Calculated properties

(010) Cu$_{2}$InAlO$_{4}$ surface [C2/m], 6.1 Å film by MACE-MPA-0+D3(BJ) (machine-learned potential) => surface energy σ 1.08 J/m2
LaScO$_{3}$ [C2/m] by DFT (LDA) => harmonic mean of the directional hole effective masses 2.174 m_e, G$_{VRH}$ 44.33 GPa, E$_{Hill}$ 120.9 GPa, maximum zone-centre vibrational frequency of the computational cell 631.1 cm-1, Poisson's ratio (Voigt–Reuss–Hill average) 0.364, polycrystalline longitudinal elastic wave velocity v$_{l}$ 6.102 km/s